Calculated properties

YPd2Al2 in P4/nmm by r2SCAN -> imaginary dielectric function ε_2 (interband only) at 0.5 eV 98, imaginary dielectric function ε_2 (interband only) at 0.75 eV 38, imaginary dielectric function ε_2 (interband only) at 1 eV 23, imaginary dielectric function ε_2 (interband only) at 1.25 eV 16, imaginary dielectric function ε_2 (interband only) at 1.5 eV 15, imaginary dielectric function ε_2 (interband only) at 2 eV 7.4
trigonal Ba3Bi2ZnO9 in P-3m1 by r2SCAN -> imaginary dielectric function ε_2 (interband only) at 0.5 eV 1.9, imaginary dielectric function ε_2 (interband only) at 0.75 eV 2.4, imaginary dielectric function ε_2 (interband only) at 1 eV 2.5, imaginary dielectric function ε_2 (interband only) at 1.25 eV 2.4, imaginary dielectric function ε_2 (interband only) at 1.5 eV 2.2, imaginary dielectric function ε_2 (interband only) at 2 eV 2.0
orthorhombic Ta5VMo6 in Immm by r2SCAN -> imaginary dielectric function ε_2 (interband only) at 3 eV 19, imaginary dielectric function ε_2 (interband only) at 5 eV 19
tetragonal HfGa2 in I41/amd by r2SCAN -> imaginary dielectric function ε_2 (interband only) at 3 eV 20, imaginary dielectric function ε_2 (interband only) at 5 eV 11